DFT results

At the GGA-PBEsol level, TiIr2In (P4/mmm) shows a Debye temperature (elastic) of 316.7 K.
According to vdW-DF3-opt2, the (100) monoclinic Al3Cu8 surface (#12) (11.9 Å film) has a WF of 4.68 eV.
According to PET-OMat-S (machine-learned potential), cubic CuV4Te8 (#216) has a Voigt–Reuss–Hill shear modulus of 27.25 GPa, an E_Hill of 67.75 GPa, an elastic modulus C11 of 82.29 GPa, an elastic modulus C12 of 24.87 GPa, an elastic modulus C44 of 26.31 GPa and a Hill-averaged Poisson ratio of 0.243.
According to DFT-LDA, a neutral Ra vacancy in Ra2MgF6 (I4/mmm) (45-atom cell, from the pure elements) (remark: doubtful: it includes the strain energy of another functional's geometry) has a formation enthalpy of 13.46 eV.